Calculated properties

When interstitial boron (B_i) in cubic BN (net charge -1, Cs with pseudo-C2v symmetry) is calculated with HSE06 at r²SCAN's lattice, the B-N bond distance at the defect site is 1.319 Å.
We ran LAK + Boltzmann transport with a constant mean free path on Ta2NiSe7 (space group C2/m) (r2SCAN structure, axes b < a < c) (remark: the same calculation in r2SCAN missed its lab check; without dispersion, so weakly bound layers or chains may lie too far apart; its Fermi surface is small, so slight doping could change this greatly; so anisotropic that a polycrystal's value can lie far from the mean) and found that its apparent charge-carrier density from the modulus of the mean Hall constant at 295 K is 0.140 ×10²² cm⁻³ and its ratio of Hall mobility to mean free path (in nm) at 295 K is 2.96 cm²/Vs.
We ran rev-vdW-DF2 on the reaction CCHCH2CHCCHCH2CO* → CCHCH2CHCCHCHCO* + H* on Pt(111) (remark: this method missed its lab check) and found that its activation barrier relative to the adsorbed reactant is 0.84 eV.
We ran r²SCAN+rVV10//rev-vdW-DF2 on the reaction Ru(EtCp)2* → Ru(cyclo[C(CH2CH3)CCHCHCH])(EtCp)* + H* on Ru(10-15) precovered with 5.9 O per nm² (A = 1.69 nm²) (remark: the same calculation in rev-vdW-DF2 missed its lab check on clean surfaces' barriers; the layer rearranges into a higher form than its reference, and a lower one may exist; the search may have missed a lower arrangement of the layer) and found that its energy of the activated complex relative to the reactant in the gas phase is -1.56 eV.
When a substitutional rhenium impurity at the titanium site (ReTi) in rutile TiO2 (total spin moment of 1 μB in the +2 charge state and 2 μB in the +1 charge state, with a metastable structure in the +1 charge state) is calculated with HISS + one-dimensional multiphonon theory with HSE06 coupling (remark: depends on the cell's size; the host also self-traps holes; from an extrapolated curve; depends on where the coupling is taken; such values missed their lab check badly, and real capture can be far faster), the hole capture cross section by direct multiphonon emission at room temperature for the defect in charge state +1 is 4.9e-20 cm².
We ran DFT-PBEsol on a Sb monomer on Ag(100) (remark: the same calculation in r2SCAN+rVV10 missed its lab check on barriers) and found that its adatom migration barrier for hopping in the most favourable direction is 0.800 eV and its activation barrier for atomic exchange between the adatom and the surface layer is 0.733 eV.
When an O atom (bonded to 1 In and 2 Ga at 1.83 to 2.18 Å) (the higher in coupling of 2 such) in indium gallium oxide (amorphous, 1 In per 2 Ga) (sample 8, generated by quenching, no defect introduced) is calculated with LAK on r²SCAN geometries (remark: such values missed their lab check; a learned potential made the glass), the NQCC C_Q for ¹⁷O is 5.88 MHz.
When an O atom (of a hydroxyl; neighbours Zn at 1.97 Å (which has 4 O), In at 2.14 Å (5 O), In at 2.55 Å (6 O); H at 0.974 Å; 0.97 Å from the defect) at interstitial H (charge +1; as a hydroxyl; nearest metals Zn at 2.3 Å, Ga at 2.6 Å, In at 2.6 Å, In at 2.7 Å and Ga at 2.9 Å) in amorphous In-Ga-Zn-O (In:Ga:Zn = 2:3:1) (broadening of 1 eV, energy axis shifted so the ZnO peak matches experiment) is calculated with LAK with a full core hole on r²SCAN geometries (remark: such values missed their lab check; a learned potential made the glass), the O K-edge absorption threshold (taken at a cross-section of 0.25 Mb) is 533.10 eV, the normalized first moment of the O K-edge XAS spectrum over 528–548 eV is 539.56 eV, the photon energy of the 1st of 4 absorption maxima at the oxygen K edge is 537.0 eV, the O K-edge XAS peak position (peak 2 of 4) is 538.6 eV, the energy position of peak 3 of 4 in the O K-edge absorption spectrum is 543.7 eV and the E_peak (O K-edge XAS, peak 4 of 4) is 547.0 eV.
We ran rev-vdW-DF2 on an ordered monolayer of the alcohol C10H5F17O (R-OH → RO* + ½ H2, R = 1H,1H,2H,2H-perfluorodecyl) on pristine Al(111) (2.9 × 10¹⁴ molecules/cm², 1 per cell) (remark: not checked against measurements; a thicker slab binds a little more weakly) and found that its energy change per molecule on reaction of the gas with the uncoated surface (negative if energy is released) is -1.72 eV and its energy change per unit area on reaction of the gas with the uncoated surface (negative if energy is released) is -5.0 eV/nm².
We ran r²SCAN with semicore states on an O atom (bonded to 2 Ga and 1 Zn at 1.84 to 1.95 Å) (the higher in coupling of 2 such) in amorphous In-Ga-Zn-O (In:Ga:Zn = 1:3:6) (sample 8, generated by quenching, no defect introduced) (remark: such values missed their lab check; a learned potential made the glass) and found that its NQCC C_Q for ¹⁷O is 4.67 MHz.
When a pair made of tin at a substitutional site and tellurium at a substitutional site (SnSi–TeSi) in c-Si (most favourable atomic arrangement for each defect charge) is calculated with DFT-r2SCAN, the E(0/+) - E_VBM is 0.70 eV, the d(ET − EV)/dp, +1/0 level is -13 meV/GPa and the pressure coefficient of EC − ε(+1/0) is -5 meV/GPa.
We ran transition-state theory on HSE06-D3(BJ)//r²SCAN+rVV10 with a ωB97M-V cluster correction on the etch step (*O)SiF3 + HF(g) + MeOH(g) → *OH + CH3OH(g) + SiF4(g) (HF breaking the last Si-O back bond, with MeOH as the proton's relay; once the site has reacted with 2 HF) on α-cristobalite SiO2(101) slab terminated by 4.9 single Si–OH groups per nm² of surface (in-plane cell area of 1.63 nm²) (remark: r2SCAN+rVV10 missed its lab check on barriers; the products lie above the transition state; the saddle may be that of another motion) and found that its base-10 logarithm of the first-order rate constant in s⁻¹ for reaction of the adsorbed reactant at 25 °C is 2.0, its base-10 logarithm of the first-order rate constant in s⁻¹ for reaction of the adsorbed reactant at 250 °C is 6.1 and its base-10 logarithm of the first-order rate constant in s⁻¹ for reaction of the adsorbed reactant at 600 °C is 8.2.
We ran PBEsol on HSE06 geometries on Ti on Al's site next to interstitial H in wurtzite AlN (space group P63mc) (charge +1, spin 1/2, about Cs symmetry, nucleus: Ti with 4 N at 1.94 to 2.14 Å, part of the defect and with the most spin) (remark: transition-metal guests' couplings missed their lab check; this charge is never the stable one; much of the isotropic part may be the PAW potential's error; the orbital term is left out, and may be large) and found that its isotropic part of the ⁴⁷Ti hyperfine tensor is 30.6 MHz.
We ran r²SCAN+rVV10 on diamond(100)-(2×1), with one H on each dimer atom, after replacing 7.9 H per nm² by Br (cell area 1.01 nm²) and found that its initial mean Bader charge of surface C later bonded to 1 added Br is 0.01 e, its mean net atomic charge (Bader) after modification, surface C with 1 added Br neighbours is -0.02 e, its initial mean bond distance to back-bonded C neighbors, intact bonds, for surface C that takes up 1 added Br is 1.566 Å and its mean C–C back-bond length after modification, intact back bonds of surface C bonded to 1 added Br is 1.565 Å.
We ran DD-PBE0 on HSE06 geometries on a pair made of a substitutional cadmium impurity at the gallium site and a substitutional manganese impurity at the gallium site (CdGa–MnGa) in hexagonal GaN (charge -1, spin 2, about Cs symmetry, nucleus: Mn with 4 N at 1.87 to 2.01 Å, part of the defect and with the most spin) (remark: transition-metal guests' couplings missed their lab check; the orbital term is left out, and may be large) and found that its ⁵⁵Mn isotropic hyperfine coupling constant is -97.9 MHz and its dipolar part T of the ⁵⁵Mn hyperfine interaction (A∥ = a_iso + 2T) is -19.5 MHz.
When a pair made of a substitutional boron impurity at the carbon site and a substitutional chlorine impurity at the carbon site (BC–ClC) in 4H-SiC (space group #186) (4H polytype, charge -1, spin 1/2, on the hexagonal site of C and the quasi-cubic site of C, about C1 symmetry, nucleus: Si with 4 C at 1.89 to 1.90 Å and 1 Si at 2.64 Å, 2.64 Å from the atom with the most spin) is calculated with DFT-HSE06 (remark: the isotropic part lacks core polarization), the isotropic part of the ²⁹Si hyperfine tensor is -12.8 MHz and the anisotropic ²⁹Si hyperfine constant b (A∥ = a + 2b) is -1.39 MHz.
We ran LAK on r²SCAN geometries on an O atom (bonded to 3 Ga at 1.82 to 1.93 Å) in gallium zinc oxide (amorphous, 5 Ga per 1 Zn) (sample 7, generated by quenching, no defect introduced) (remark: such values missed their lab check; a learned potential made the glass) and found that its NQCC C_Q for ¹⁷O is 5.95 MHz.
We ran LAK on r²SCAN geometries on an O atom (bonded to 3 In and 1 Zn; 3.48 Å from the defect) at an O vacancy (charge +2; the missing O was bonded to 1 In and 2 Zn; nearest metals Zn at 2.0 Å, In at 2.0 Å, Zn at 2.1 Å, Ga at 3.5 Å and In at 3.7 Å) in amorphous In-Ga-Zn-O (In:Ga:Zn = 1:2:1) (remark: such values missed their lab check; a learned potential made the glass; includes a lasting rearrangement of the glass; the sign means little, as η is near 1) and found that its NQCC C_Q for ¹⁷O is -2.61 MHz.
We ran ωB97M-V/SMD//B3LYP-D4 on the first intermediate in the aqueous cleavage of the In-N bond of [In(OH)3-NH2]⁻ (a cluster model of InN in an alkali) by HF2⁻ (3 further explicit waters, etchant at 1 mol/L, a path on which the metal first binds the new group; at this point: with the bond whole and a new group other than water on the metal) (remark: continuum solvation is poor at so high a charge) and found that its bond order (Wiberg) of the In–N linkage to the departing fragment is 0.31.
We ran r²SCAN+rVV10 on the band of the twist of CH2 bonded to C and Ga (mixed with the rock of CH3 bonded to C; the lower in wavenumber of 2 such; one mode per cell) at the reacting site after the step O-H* + GaEt3 → O-GaEt2* + C2H6 on hydroxylated m-HfO2(-111) surface (OH coverage: 2.3 nm⁻² terminal, 2.3 nm⁻² bridging) (simulation cell of 1.3 nm²) (remark: such values missed their lab check in r2SCAN+rVV10; the product may have lower forms) and found that its harmonic frequency ω is 1212 cm^-1 and its vibrational wavenumber in the harmonic approximation with hydrogen exchanged for deuterium is 946 cm^-1.
We ran optB86b-vdW on r²SCAN geometries on manganese diffusing by the vacancy mechanism in Re (space group #194) (occupying the Re lattice site, associated with a missing Re atom) and found that its transition-state manganese magnetic moment is 1.10 μB.
When ferroelectric orthorhombic HfO2 (space group Pca21) with 1.56% of the anion sites occupied by N and 1.56% by F (no applied stress, Hf32O62NF supercell, polarization reversed uniformly by way of the tetragonal phase) is calculated with DFT-r2SCAN (remark: the same calculation in r2SCAN+rVV10 missed its lab check; real films switch at far lower fields), the intrinsic coercive field for forward switching, from the steepest slope of the energy path is 19.4 MV/cm and the ideal coercive field from the steepest point of the switching energy profile, backward is 17.7 MV/cm.
When a pair made of a substitutional carbon impurity at the oxygen site and a substitutional sulfur impurity at the oxygen site (CO–SO) in β-Ga2O3 (space group #12) (most favourable atomic arrangement for each defect charge) is calculated with DFT-HSE06 (remark: not checked against measurements), the V_rel (q = 0) is 15.7 Å³, the biaxial strain coefficient of the formation energy, (001) plane, tensile strain positive, charge state q = 0 is -384 meV/% and the formation energy change per unit tensile strain under [100] uniaxial stress, defect charge 0 is -101 meV/%.
When a Si dangling bond with three N back-bonds and added CH3 near the Si3N4 interface on the polar faces of GaN (interface 2, GaN (000-1) (N face)/amorphous Si3N4, d = 1.0 Å into the Si3N4) is calculated with DFT-HSE06 (remark: one site in one model; the site was built around H, so may be tight; a lower structure may be missing; not checked against measurements), the CH3 binding energy (positive = bound) vs. the free radical, charge state 0 before and after is 2.58 eV, the binding energy (bound if positive) w.r.t. the free CH3 radical, p-type limit with EF at the VBM of GaN is -0.48 eV, the CH3 binding energy vs. the free radical, positive when bound, EF at GaN mid-gap is 1.12 eV and the energy released on binding a free CH3 radical, EF at the CBM of GaN is 2.58 eV.
We ran r²SCAN-D4/SMD//B3LYP-D4 with 12 explicit outer waters on the reaction [Ru(C2H7NO)2(H2O)2]³⁺ ⇌ [Ru(C2H6NO)(C2H7NO)(H2O)2]²⁺ + H⁺ in aqueous solution (ligand, in any protonation state: ethanolamine) (remark: the same calculation in ωB97M-V/SMD missed its lab check; the method's mean absolute error on like measurements is 2.6 log units; a structure keeps a stray imaginary mode) and found that its negative base-10 logarithm of the acid dissociation constant at 25 °C is -1.4.
We ran harmonic transition-state theory on optB88-vdW//rev-vdW-DF2 on SiH2Cl* → SiHCl* + H* on Si/Ti-terminated Ti5Si3(0001) (remark: the same calculation in rev-vdW-DF2 missed its lab check on barriers; the program warned about an electronic state) and found that its log10 kf(200 °C) in s⁻¹ is 9.3, its log10 kf(300 °C) in s⁻¹ is 10.0, its log10 kf(400 °C) in s⁻¹ is 10.4 and its log10 of the backward rate constant in site⁻¹ s⁻¹ at 300 °C and unit coverages is 2.8.
When SiH2I2* dissociation to SiH2I* + I* on the (111) face of Si-terminated CoSi2 carrying 1.8 PF3 per nm² (A = 1.12 nm²) is calculated with RPBE//rev-vdW-DF2 (remark: the reactant is unbound in this method, so this means little), the activation barrier relative to the adsorbed reactant is 0.64 eV.
When interstitial H near the interface of Si2N2O on Si(001) (0.1 Å into the amorphous Si2N2O from interface 2, bonded to 1 N at charge +1, bonded to 1 Si at charge -1) is calculated with TASK (remark: one site in one model; one charge is only metastable; its depth differs with its charge; the same calculation in HSE06 missed its lab check), the energy of the +1/0 charge transition level above the valence-band maximum of silicon is 1.18 eV.
When an In atom (bonded to 6 O; 3.91 Å from the defect) at an O vacancy holding one H (charge -1; as H on metal; the missing O was bonded to 2 In and 1 Ga; nearest metals Ga at 1.9 Å, In at 2.3 Å, In at 2.3 Å, In at 3.3 Å and In at 3.5 Å) in amorphous In-Ga-Zn-O (In:Ga:Zn = 3:2:1) is calculated with DFT-r2SCAN (remark: not checked against measurements; a learned potential made the glass; it may ionize in a larger cell; metals trap two of the electrons, and in HSE06 such forms are almost never as stable as charge +1; without the cell's charged background, about 0.2 eV higher per unit of positive charge; with the core hole its sign may differ), the In 1s BE shift (initial state only) vs. mean In BE of the defect-free film is -0.16 eV and the ΔEB(In 1s, initial state) with respect to the same site in the defect-free cell is 0.08 eV.
We ran DFT-r2SCAN on a near-interface V_As in a pseudomorphic In0.5Al0.5As/In0.5Ga0.5As(001) heterostructure (0.7 Å into the In0.5Ga0.5As from interface 1, at a site bonded to 1 Al + 1 Ga + 2 In, Fermi level at the VBM of In0.5Ga0.5As, against grey As) (remark: one site in one model; the defect moves or rebonds away from this site; not converged with the cell's size; not checked against measurements) and found that its ΔHf (q = -3) is 5.30 eV.
We ran RPBE on rescaled r²SCAN geometries on chlorine in an interstitial position (Cl_i) in ZrSi2 (space group #63) (competing low-energy geometry, Cl_Si plus the kicked-out Si in an off-lattice position, Cl coordination: 2 Zr + 7 Si, d(Cl–nearest ideal Si site) = 0.58 Å) (remark: not checked against measurements) and found that its ZPE-uncorrected site energy measured from the r2SCAN-preferred chlorine site (coordination of 2 Zr and 7 Si, host silicon displaced off the lattice sites) is 0.04 eV.
When N in-diffusion at γ-TiAl(110) with Al termination (indices of the four-atom cell, the most weakly bound atom of an adsorbed layer of 4.4 N atoms/nm² (3 per cell), with the others left on the surface, from its most stable site on the surface to that up to 2.15 Å deep) is calculated with RPBE + harmonic transition-state theory on rescaled rev-vdW-DF2 geometries and vibrations (remark: not checked against measurements; the shallow and deep sites lie at nearly one depth), the log10 k (k in s⁻¹) at 200 °C is 3.7, the log10 k (k in s⁻¹) at 300 °C is 5.4 and the log10 k (k in s⁻¹) at 400 °C is 6.5.